Computed values

| Formula | Case | Method | Remark | Barrier for switching out of the polar form [meV per 5-atom cell] | Energy barrier for back-switching from the reversed polarization [meV per 5-atom cell] |
|---|---|---|---|---|---|
| AlInSe2Te monolayer (α-In2Se3 type, Se-Al-Te-In-Se bottom to top) | polar phase with the 4-coordinated metal on the bottom, coherent switching, fixed cell | r2SCAN meta-GGA | not checked against measurements | 64.10 | 80.56 |